At the N12 level, a neutral interstitial O atom in hexagonal HfNb2AlC2 in #194 (48-site supercell) shows a near-Fermi-level density of states (DOS, window half-width ≈ 0.4 eV) of 0.326 states/eV per atom.